Computed values

[r2SCAN+U] Mn18VO20 [P-42m, #111]: crystallographic density Dx = 4.30 g cm⁻³, energy relative to competing phases = 33 meV per atom
[r2SCAN+U] Rb2NiPdF6 [R-3m, #166]: computed smallest direct band-gap energy Eg,dir = 2.34 eV
[HSE06] BaMnF4 [Cmc21, #36]: computed band gap Eg = 5.25 eV
[r²SCAN] AlCrVO7 [P-1, #2], ISPIN = 1: computed smallest direct band-gap energy Eg,dir = 1.59 eV